Crystal, Symmetry, Functional, Remark, Result
monoclinic Cl1 Cu1 Hg1 P1, C2/m, r2SCAN+rVV10, -, decomposition energy ΔEd (compound minus competing phases) 54 meV per atom
monoclinic Ni3 P3 V1, C2/c, r2SCAN+rVV10, the magnetic order is undecided, net magnetization 0.10 Bohr magnetons per atom
TlSb, P21/c, r2SCAN+rVV10, -, net magnetization 0.00 Bohr magnetons per atom
rhombohedral Ca3 N2 Pm3 Sn1 Tl1, R-3m, r2SCAN+rVV10, -, shear modulus 56.9 GPa; E 135 GPa